Formula	Space group	System	Theory	Remark	Result
InPS$_{4}$	I$\bar{4}$, tetragonal	+1% uniaxial strain along [001]	r2SCAN meta-GGA	-	mean ε$_{trans}$ -0.476 %
Sc$_{3}$FeO	Pm$\bar{3}$m, cubic	-1.5% biaxial strain in the (111) plane, other dimensions held	r2SCAN meta-GGA	-	density of electronic states g(E) within roughly 0.2 eV on either side of the Fermi level 0.917 states/eV per atom; spin polarisation near the Fermi level 40.18 %; max. atomic spin moment m$_{s}$ 2.815 μB; total energy per atom referenced to zero strain 5.952 meV atom⁻¹; direction-averaged in-plane stress σ$_{ip}$ (positive for tension) -4.078 GPa
ordered Cd$_{0.5}$Hg$_{0.5}$S$_{0.5}$Te$_{0.5}$	Pm, monoclinic	-	r2SCAN meta-GGA	-	formation energy from the elements -0.42 eV/atom
CaLa$_{2}$Se$_{4}$	Fd$\bar{3}$m, cubic	-	PET-MAD-S 1.6 (machine-learned potential)	without LO-TO splitting	highest-frequency Γ mode without LO–TO splitting 197 cm-1
LaZnCu$_{4}$	F$\bar{4}$3m, cubic	-	vdW-DF3-opt1	-	density of electronic states g(E) within roughly 0.2 eV on either side of the Fermi level 0.485 states/eV per atom
TiWTaC$_{3}$	Imm2, orthorhombic	-	HSEsol	-	density of electronic states g(E) within roughly 0.2 eV on either side of the Fermi level 0.279 states/eV per atom
Ni3S	Cmcm	+3% biaxial strain in the (001) plane	WC	-	density of electronic states g(E) within roughly 0.2 eV on either side of the Fermi level 1.107 states/eV per atom
V$_{7}$Cr	I4/mmm, tetragonal	+3% biaxial strain in the (001) plane, other dimensions held	HSE06 hybrid DFT	-	lowest q = 0 optical phonon frequency ν$_{opt}$ (minus sign if imaginary) 18.05 cm-1
CaInFeF$_{6}$	P312, trigonal	-	r2SCAN meta-GGA	-	atomic volume 17.4 Å3/atom
Ba$_{3}$HfZrTiO$_{9}$	P3m1, trigonal	-1% biaxial strain in the (0001) plane	DFT (PBEsol)	-	total energy per atom referenced to zero strain 2.919 meV atom⁻¹; direction-averaged in-plane stress σ$_{ip}$ (positive for tension) -3.431 GPa
VTiGe4	C2/m	-	HSE06 hybrid DFT	-	density of electronic states g(E) within roughly 0.2 eV on either side of the Fermi level 0.389 states/eV per atom
Al$_{6}$PAs$_{2}$Sb$_{3}$	P3m1, trigonal	+1.5% biaxial strain in the (0001) plane, other dimensions held	DFT-LDA	-	calculated energy gap 0.20 eV
MgAg$_{2}$SiSe$_{4}$	I$\bar{4}$2m, tetragonal	-	TM	-	conduction-band effective mass 0.15 m0
YRhAuAg	Pmmm, orthorhombic	-	r2SCAN+SOC	-	atomic volume 18.1 Å3/atom
CH4	C2/c	at 2 GPa	r2SCAN+D3(BJ)	-	calculated energy gap 8.56 eV
MgCu$_{2}$HfTe$_{4}$	I$\bar{4}$2m, tetragonal	-	r2SCAN+D3(BJ)	-	calculated energy gap 1.13 eV
Nb$_{3}$Co$_{2}$Al$_{3}$	P$\bar{6}$2m, hexagonal	-	PBEsol+DMFT	-	largest local d moment surviving at long times in the paramagnet 0.389 μB; max. instantaneous d moment 1.752 μB; quasiparticle mass enhancement 1/Z 1.402
Ta4CoSi	I422	-	HSE03+SOC	-	calculated energy gap 0.00 eV
ordered Ge$_{0.2}$Si$_{0.8}$C	I$\bar{4}$m2, tetragonal	on the lattice of SnSi4C5	HSE06 hybrid DFT	-	calculated direct gap E$_{g}$,dir 2.521 eV
ScLaRu$_{2}$Sn$_{2}$	P4mm, tetragonal	-	r2SCAN+SOC	-	density of electronic states g(E) within roughly 0.2 eV on either side of the Fermi level 0.543 states/eV per atom
Ta$_{3}$Mn$_{3}$Ir$_{3}$AlTl$_{2}$	Imm2, orthorhombic	-	SevenNet-0 (machine-learned potential)	-	bulk elastic modulus 157 GPa
Cd$_{3}$HgZn$_{2}$Te$_{6}$	P3m1, trigonal	-	DFT-LDA	-	calculated direct gap E$_{g}$,dir 0.362 eV
AgBiO$_{2}$	C2/m, monoclinic	-	r2SCAN meta-GGA	-	atomic volume 18.5 Å3/atom
ordered K$_{0.5}$Li$_{0.5}$BeSb	P$\bar{3}$m1, trigonal	-	rSCAN	-	calculated energy gap 1.28 eV
MgTiIrZn	F$\bar{4}$3m, cubic	-	BLYP	-	atomic volume 15.8 Å3/atom
Co$_{3}$PdMn$_{4}$	Im$\bar{3}$m, cubic	-	r2SCAN meta-GGA	-	formation energy from the elements -0.17 eV/atom
MgPt4PdSb	P4/mmm	-	PET-OMat-S (machine-learned potential)	-	formation energy from the elements -0.49 eV/atom
MgVN2	R-3m	-	DFT (PBEsol)	-	formation energy from the elements -1.13 eV/atom
Ga$_{4}$NAs$_{2}$Sb	I$\bar{4}$, tetragonal	-	PET-MAD-S 1.6 (machine-learned potential)	-	Voigt–Reuss–Hill shear modulus 44.08 GPa; VRH-averaged elastic modulus E 110.5 GPa; single-crystal elastic constant C11 118.0 GPa; single-crystal elastic constant C12 53.24 GPa; single-crystal elastic constant C13 54.15 GPa; single-crystal elastic constant C33 112.2 GPa
CdAgGaSe$_{2}$S	P1, triclinic	-	DFT (PBEsol)	-	formation energy from the elements -0.48 eV/atom
SrGe$_{2}$Br$_{6}$	C2/m, monoclinic	-	r2SCAN+rVV10	without LO-TO splitting	highest-frequency Γ mode without LO–TO splitting 183 cm-1
ordered In$_{0.5}$Al$_{0.5}$Ge	P4/mmm, tetragonal	-	PET-OMAD-S (machine-learned potential)	doubtful: it relaxed to a cell whose proportions differ from the given one's by over 8%	Voigt–Reuss–Hill shear modulus 5.55 GPa; VRH-averaged elastic modulus E 16.16 GPa; single-crystal elastic constant C11 68.34 GPa; single-crystal elastic constant C12 61.29 GPa; single-crystal elastic constant C13 57.98 GPa; single-crystal elastic constant C33 67.63 GPa